HISS gives Ni3In2Bi [P6/mmm] a computed VBM–CBM gap of 0.00 eV.
TPSS gives cubic ScZnNiIn intermetallic [F-43m] an E_form of -0.36 eV per atom.